{"formula": "GaN (gallium nitride)", "sg": "P63mc, no. 186", "case": "Ga-site Ti at a c-type TSD, screw dislocation, b = [0001], line parallel to b, lowest-energy core configuration found, 1 defect per 10.4 Å of dislocation length", "xc": "r²SCAN", "remark": "this method missed its lab check in Si", "defect–dislocation binding energy for q = +1, positive for attraction [eV]": 0.95}
{"formula": "bare NiAl(110)", "case": "C atom (bonded to 3 F, and to Al of the surface) of intact adsorbed CF3, coverage 1.08 per nm²", "xc": "r2SCAN ΔSCF on r2SCAN+rVV10 geometries", "remark": "not checked against measurements; at best metastable, as a reacted form is lower", "C 1s binding energy shift relative to C bonded to 4 H in gas-phase CH4, with the work function of the adsorbate-free surface added [eV]": 2.99, "carbon 1s chemical shift (initial-state part, relative to carbon bonded to 4 H in CH4 vapour, after adding the work function of the surface without adsorbates) [eV]": 6.02, "C 1s binding-energy shift due to final-state effects, relative to carbon bonded to 4 hydrogen atoms in gaseous CH4, after adding the work function of the surface without adsorbates [eV]": -3.03}
{"formula": "hydroxylated wurtzite ZnO(10-10), with 3.0 terminal OH, 3.0 bridging OH and 3.0 H2O per nm²", "case": "reaction O-H* + ZrCl4 → O-ZrCl3* + HCl (first ligand exchange), slab model with a 1.34 nm² lateral cell", "xc": "r2SCAN+rVV10", "remark": "not checked against measurements; other bonds change too", "E_ads before reaction (negative = bound) [eV]": -2.27, "energy of reaction between isolated reactants and isolated products [eV]": -1.03, "reaction energy from separated reactants to adsorbed products, before desorption [eV]": -1.11, "desorption energy of the gas-phase product [eV]": 0.08}
{"formula": "transition state of the gas-phase abstraction Ru(EtCp)(dmpd) + CH3 → Ru(cyclo[C(CH2CH2)CHCHCHCH])(dmpd) + CH4", "case": "doublet path; dmpd: 2,4-dimethylpentadienyl", "xc": "ωB97X-D3(BJ)", "absolute value of the imaginary frequency [cm^-1]": 1854, "total Hirshfeld charge of the reactant 1 fragment [e]": 0.03, "α minus β electron population on the first reactant's atoms": 0.51}
{"formula": "hydrogenated a-SiCN containing 39 atom % H (Si36N22C28H54 supercell)", "case": "reaction Si-CH3 + H2O → Si-OH + CH4 of one molecule with one Si-CH3 bond, at the TS, single site selected for low ETS, initial d(Si–C) = 1.86 Å, attacked Si bonded to 3 N + 1 C, leaving C to 3 H + 1 Si at θ = 109°, 112°, 113° from this bond", "xc": "r2SCAN+rVV10", "remark": "the glass is a bond-switching model", "partial-Hessian imaginary frequency (remaining host atoms fixed) [cm^-1]": 1173, "separation between the Si under attack and the departing C [Å]": 2.22, "distance of the molecule's oxygen atom from the attacked silicon atom [Å]": 1.83, "O–H distance (O from the molecule, H the transferred atom) [Å]": 1.25, "internuclear distance r from the migrating H to the leaving-group C [Å]": 1.35}
{"formula": "unpassivated clean AlN(11-20) surface", "case": "reaction Mg(C5H5)2(g) → MgC5H5* + C5H5* (dissociative adsorption; MgC5H5 goes to the N atom and C5H5 to the Al atom) at two top atoms that surface each other across a trough (bare Al and bare N), slab model with a 1.07 nm² lateral cell", "xc": "r2SCAN+rVV10", "remark": "not checked against measurements; crowded by its periodic images", "E_ads before reaction (negative = bound) [eV]": -1.98}
{"formula": "zinc blende Ga0.75Sc0.25N with O on 6.25% of the anion sites and compensating vacancies on 2.08% of the cation sites", "case": "stress-free, one quasi-random Ga35Sc12N45O3 cell", "xc": "r2SCAN+rVV10", "remark": "not checked against measurements", "total energy relative to the wurtzite structure [meV per formula unit]": 50.2}
{"formula": "InGaZnO4 (IGZO)", "sg": "P2/m, no. 10", "case": "N_O-Ga_Zn, Ga and Zn ordered in rows, charge +1, spin 1/2, on the O site with 2 Ga and 2 Zn at a mean 2.03 Å, about Cs symmetry, nucleus: Ga with 4 O at 1.87 to 2.17 Å and 1 N at 1.96 Å, 1.96 Å from the atom with the most spin, mean of 2 alike", "xc": "DD-PBE0 on HSE06 geometries", "remark": "the isotropic part lacks core polarization", "gallium-69 contact hyperfine constant [MHz]": -106, "b(⁶⁹Ga) (axial hf term, A∥ = a + 2b) [MHz]": -1.49}
{"formula": "reaction Mo(PhEt)2* → Mo(cyclo[C(CHCH3)CHCHCHCHCH])(PhEt)* + H* on Mo(110) precovered with 9.1 O per nm²", "case": "1.75 nm² cell, PhEt: ethylbenzene", "xc": "rev-vdW-DF2", "remark": "this method missed its lab check on clean surfaces' barriers; it binds differently on the clean surface; the clean surface's cell may differ in width", "change in transition-state energy from the clean surface, with both energies relative to the gas [eV]": 0.76}
{"formula": "ionizing electron–ZnH(SH) collision producing ZnH + SH⁺ + 2e in the gas phase", "xc": "PBE0-D3(BJ)//ωB97X-D3(BJ)", "remark": "not checked against measurements", "0 K thermochemical limit for the reaction [eV]": 13.95}
{"formula": "bare Ru(0001)", "case": "MoO2Cl2 adsorbed on a full inhibitor layer of ethanol (bound by EtOH → C2H5O* + ½ H2; 5.7 per nm²), 1.57 nm² cell", "xc": "transition-state theory on rev-vdW-DF2//r2SCAN+rVV10", "remark": "not checked against measurements; the adsorbed precursor is ionized, so this holds only at about one per cell; with estimated vibrations", "Arrhenius activation energy Ea,des for desorption of the intact molecule, T = 400 °C [eV]": 0.50, "log10[k_des,mol (s⁻¹)] at 250 °C": 11.6, "log10[k_des,mol (s⁻¹)] at 400 °C": 12.7}
{"formula": "pseudomorphic Co on bare cubic TaN(100)", "case": "2 monolayers", "xc": "r2SCAN+rVV10", "remark": "includes a change of the substrate itself; a soft, vacancy-free slab, unlike the real crystal; the slab's layers can slide, which moves energies by 0.2 eV", "work function [eV]": 4.47, "closest film–substrate contact to N, first film layer [Å]": 2.06, "first-layer Bader charge per atom [e]": -0.15, "absolute Hirshfeld spin moment per atom of the top layer [μB]": 2.14, "surface d-band center vs. EF, top layer [eV]": -1.98}